DFT results

At the MS-PBEl level, barium calcium manganese oxide (BaCaMnO4) (space group #107) shows a total magnetic moment per atom of 0.00 μB per atom. According to PBEsol, beta-CeZnPO has a total magnetic moment per atom of 0.25 μB per atom. At the HISS level, manganese iron boride (MnFe3B4) (space group #12) shows a total magnetic moment per atom of 1.26 μB per atom. According to PBEsol, CoAlGe (space group P4/nmm) has a total magnetic moment per atom of 0.13 μB per atom. According to r2SCAN+rVV10, manganese platinum selenide (MnPtSe4) (space group #12) has a total magnetic moment per atom of 0.52 μB per atom. At the SCAN level, CaCrO2 (space group P4/mmm) (on the lattice of CaCuO2) shows a total magnetic moment per atom of 0.80 μB per atom. At the TPSS level, molybdenum chromium palladium nitride (Mo2CrPdN) (space group #123) shows a total magnetic moment per atom of 0.24 μB per atom. According to TM, Fe3PtNi4 (space group C2/m) (-1.5% biaxial strain in the (010) plane) has a total magnetic moment per atom of 1.42 μB per atom.